First-principles data

Crystal, Symmetry, Method, Result
Cu3In intermetallic, P63/mmc, r²SCAN+rVV10, "degree of current spin polarization (negative when minority-spin dominated) 0.00 %; r.m.s. velocity on the Fermi surface 10.57 10⁵ m/s; ωp,min over all directions 7.96 eV; resistivity–mean free path product 8.3 10⁻¹⁶ Ω m²; ρ0λ along the optimal transport axis 7.6 10⁻¹⁶ Ω m²; ρ0λ along the worst transport axis 8.7 10⁻¹⁶ Ω m²"
Ag3Au2 intermetallic, I4/mmm, r²SCAN+rVV10, "degree of current spin polarization (negative when minority-spin dominated) 0.00 %; r.m.s. velocity on the Fermi surface 13.24 10⁵ m/s; ωp,min over all directions 7.82 eV; resistivity–mean free path product 9.6 10⁻¹⁶ Ω m²; ρ0λ along the optimal transport axis 8.9 10⁻¹⁶ Ω m²; ρ0λ along the worst transport axis 11.6 10⁻¹⁶ Ω m²"
TiGa3 intermetallic, I4/mmm, r²SCAN, "degree of current spin polarization (negative when minority-spin dominated) 0.00 %; ωp,min over all directions 3.14 eV; intraband plasma frequency maximised over crystal directions 4.74 eV; resistivity–mean free path product 18.5 10⁻¹⁶ Ω m²; ρ0λ along the optimal transport axis 15.3 10⁻¹⁶ Ω m²; ρ0λ along the worst transport axis 31.8 10⁻¹⁶ Ω m²"
TlMoS2 (thallium molybdenum sulfide), P63/mmc, r²SCAN, "degree of current spin polarization (negative when minority-spin dominated) 0.00 %; ωp,min over all directions 3.11 eV; intraband plasma frequency maximised over crystal directions 5.66 eV; resistivity–mean free path product 15.7 10⁻¹⁶ Ω m²; ρ0λ along the optimal transport axis 13.8 10⁻¹⁶ Ω m²; ρ0λ along the worst transport axis 22.0 10⁻¹⁶ Ω m²"
Sc3AsSe, R3m, r²SCAN, "degree of current spin polarization (negative when minority-spin dominated) -9 %; ωp,min over all directions 2.32 eV; intraband plasma frequency maximised over crystal directions 2.43 eV; resistivity–mean free path product 30.4 10⁻¹⁶ Ω m²; ρ0λ along the optimal transport axis 28.8 10⁻¹⁶ Ω m²; ρ0λ along the worst transport axis 34.2 10⁻¹⁶ Ω m²"
TaAlSi, Fdd2, r²SCAN, "degree of current spin polarization (negative when minority-spin dominated) 0.00 %; ωp,min over all directions 4.36 eV; intraband plasma frequency maximised over crystal directions 4.50 eV; resistivity–mean free path product 17.0 10⁻¹⁶ Ω m²; ρ0λ along the optimal transport axis 16.7 10⁻¹⁶ Ω m²; ρ0λ along the worst transport axis 17.2 10⁻¹⁶ Ω m²"
LaY4Te6 (lanthanum yttrium telluride), Cmcm, r²SCAN+rVV10, "degree of current spin polarization (negative when minority-spin dominated) 0.00 %; r.m.s. velocity on the Fermi surface 4.88 10⁵ m/s; ωp,min over all directions 1.13 eV; resistivity–mean free path product 33.7 10⁻¹⁶ Ω m²; ρ0λ along the optimal transport axis 23.2 10⁻¹⁶ Ω m²; ρ0λ along the worst transport axis 160.0 10⁻¹⁶ Ω m²"
Re4Al7Ge (rhenium aluminum germanide), P4mm, r²SCAN, "degree of current spin polarization (negative when minority-spin dominated) -17 %; ωp,min over all directions 3.00 eV; intraband plasma frequency maximised over crystal directions 3.09 eV; resistivity–mean free path product 18.1 10⁻¹⁶ Ω m²; ρ0λ along the optimal transport axis 18.0 10⁻¹⁶ Ω m²; ρ0λ along the worst transport axis 18.4 10⁻¹⁶ Ω m²"